orthorhombic CdZn3S2Se2 (space group No. 35) / r2SCAN meta-GGA / electron band mass: 0.15 m0
MgHg2ZnTe4 (space group Pmm2), -1% uniaxial strain along [001] / r2SCAN meta-GGA / electron band mass: 0.07 m0
monoclinic N (space group No. 12), under 1 GPa pressure / GLLB-SC (remark: doubtful: the differences between the cells may be largely numerical noise or rounding) / electron band mass: 1.81 m0
palmierite-type Ba3Nb2O8 (space group R-3m), +1% biaxial strain in the (0001) plane, other dimensions held / DFT (PBEsol) / electron band mass: 0.43 m0
monoclinic BaScAgSe3 (space group No. 11), -1.6% biaxial strain parallel to (001) / r2SCAN meta-GGA / electron band mass: 0.53 m0
cubic ThRhAs (space group No. 216) / DFT (PBEsol) (remark: doubtful) / electron band mass: 0.13 m0
cinnabar-type HgO, -1.5% biaxial strain parallel to (10-10) / r2SCAN+D4 / electron band mass: 1.85 m0
C10H14O4Pd (space group P-1) / r2SCAN+rVV10+SOC (remark: doubtful) / electron band mass: 6.06 m0
LuTaSe4 (space group P2/c), +5.4% shear strain between [001] and [010] / DFT (PBEsol) / electron band mass: 1.32 m0
zinc-blende Si0.5Ge0.5, uniaxial strain ∥ [001]: +1% / HSE06 hybrid DFT / electron band mass: 0.26 m0
ScPS4 (space group P-1), -1.5% biaxial strain in the (001) plane / rev-vdW-DF2 / electron band mass: 0.92 m0
monoclinic CuBiO2 (space group No. 11) / rev-vdW-DF2 / electron band mass: 0.43 m0
cubic ordered Zr0.75Ti0.25O2 (space group No. 215), under 2.5 GPa pressure / DFT (PBEsol) / electron band mass: 2.50 m0
C5Cl3MnO5Sn (space group P21/c), +2% biaxial strain in the (001) plane, other dimensions held / HSE06 hybrid DFT / electron band mass: 1.82 m0
cubic Rb3CoH6 (space group No. 225) / mBEEF / electron band mass: 0.77 m0
rhombohedral HgPb4Se5 (space group No. 166) / r2SCAN meta-GGA (remark: doubtful) / electron band mass: 0.25 m0